First-principles data

Within HSE, substitutional Ga on the B site in AlB2-type yttrium diboride (site fraction 1/16) is found to have a DOS near E$_{F}$ (about ±0.4 eV) of 0.247 states/eV per atom.

Within r2SCAN+SOC, the (010) surface of LaRhGe (C2/m) (8.8 Å film) is found to have a workfunction of 3.62 eV.

Within r²SCAN, the (11$\bar{2}$0) MgTi$_{2}$C surface (R3m) (slab thickness = 9.2 Å) is found to have an average distance from each atom to its closest neighbor of 2.287 Å, a film thickness measured between the outermost atomic centers of 7.619 Å and a shortest interatomic distance d$_{min}$ of 1.966 Å.

Within HSE, Cd substituting for In (site 1 of 2) in ThIn2PbTe4 (P2/m) (1 in 8) (remark: doubtful: it includes the strain energy of another functional's geometry) is found to have a substitution energy of 0.82 eV.

Within SevenNet-0 (machine-learned potential), K2AgVCl6 (P-3m1) is found to have a lowest optical-branch frequency at the BZ center (negative for an imaginary mode) of -27.12 cm-1.

W substituting for V in Hf2Nb2VC5 (R3m) (1 in 4) was studied in r²SCAN, where its a equals 3.185 Å, its unit cell dimension c equals 38.71 Å, its average distance from the dopant site to its 6 nearest neighbors equals 2.190 Å and its change in average atomic volume equals 0.656 %.

TiSnPtS$_{4}$Se$_{2}$ (Cm) was studied in PET-OMat-S+D3(BJ) (machine-learned potential) (remark: doubtful: it relaxed to a cell whose proportions differ from the given one's by over 8%), where its incompressibility equals 45 GPa.

Within HSE, MgAg$_{2}$SiSSe$_{3}$ (Cm) is found to have a calculated smallest direct gap of 1.978 eV and a reciprocal of the direction-averaged inverse hole effective mass of 0.797 m0.

ordered Mg$_{0.5}$Zn$_{0.5}$Se (I$\bar{4}$2d) was studied in HSE, where its calculated smallest direct gap equals 2.990 eV.

Within MACE-MPA-0 (machine-learned potential), the (001) Sc$_{2}$Ta$_{3}$C$_{4}$ surface (C2/m) (slab thickness = 6.9 Å) is found to have a surface energy γ of 1.54 J/m².

Within r²SCAN, substitutional Sb on the Pb site (site 3 of 4) in Pb$_{4}$SnSe$_{2}$Te$_{3}$ (Fmm2) (site fraction 1/12) (remark: doubtful) is found to have a substitution energy of 1.77 eV.

Within MACE-MPA-0 (machine-learned potential), Ni$_{2}$CuAuTe$_{8}$ (C2/m) is found to have a polycrystalline transverse sound velocity of 1.613 km s⁻¹ and a Debye temperature (elastic) of 180.2 K.

K3Na2I5 (Immm) was studied in HSE, where its a equals 4.806 Å, its b equals 6.968 Å and its unit cell dimension c equals 24.49 Å.

Zr$_{3}$Mn$_{3}$Ge$_{2}$Si (P$\bar{6}$2m) was studied in GGA-PBEsol, where its polycrystalline transverse sound velocity equals 3.295 km s⁻¹ and its Debye temperature (elastic) equals 432.1 K.

Within WC, substitutional Ag on the Pd site (site 1 of 2) in Sr$_{8}$Pd$_{5}$Au (I$\bar{4}$) (20% Ag doping) is found to have a DOS near E$_{F}$ (about ±0.4 eV) of 0.492 states/eV per atom.

VWMoGe$_{6}$ (Fmm2) was studied in r²SCAN, where its volume per atom equals 14.9 Å³ per atom.

Substitutional N on the O site (next to 2 Ni) in Y$_{2}$Ni$_{2}$O$_{7}$ (Fd$\bar{3}$m) (site fraction 1/28) was studied in r2SCAN+rVV10, where its net spin magnetisation per cell equals 1 Bohr magnetons and its largest local magnetic moment (spin contribution) equals 0.748 Bohr magnetons.

Within GGA-PBEsol, half-Heusler NiMnSb (F-43m) is found to have a DOS near E$_{F}$ (about ±0.4 eV) of 0.304 states/eV per atom, an electron spin polarization in an energy window around E$_{F}$ of 66.58 % and a largest local magnetic moment (spin contribution) of 3.617 Bohr magnetons. Experiment gives it an ordered moment of 3.85 μB (half-Heusler, for Mn, spin moment only, XMCD sum rules).

Within GGA-PBEsol, Cu$_{4}$ZnCdSi$_{2}$S$_{4}$Se$_{4}$ (P1) (remark: doubtful: it relaxed to a cell whose proportions differ from the given one's by over 8%) is found to have a reciprocal of the direction-averaged inverse hole effective mass of 0.344 m0 and a Cu$_{2}$ZnSiS$_{2}$Se$_{2}$–Cu$_{2}$CdSiS$_{2}$Se$_{2}$ mixing energy (C2 endmembers as reference) of 4.416 meV/atom.

Within DFT-LDA, substitutional Al on the Nb site in lithium orthoniobate (I$\bar{4}$3m) (site fraction 1/4) (remark: doubtful: it includes the strain energy of another functional's geometry) is found to have a substitution energy of 4.92 eV.

Within GGA-PBEsol, the (100) SrMg$_{2}$InSn surface (I4mm) (slab thickness = 11.7 Å) is found to have a surface energy γ of 0.83 J/m².

BaPd$_{2}$InGe (P4/nmm) was studied in GGA-PBEsol, where its heat of formation equals -0.67 eV per atom.

Within GGA-PBEsol, MgAg$_{2}$SnSe$_{4}$ (I$\bar{4}$) (remark: doubtful) is found to have a calculated largest gap near E$_{F}$ of 0.477 eV.

Within TM, the (110) surface of Sr2In3Bi2 (C2/m) (9.5 Å film) is found to have a workfunction of 3.21 eV.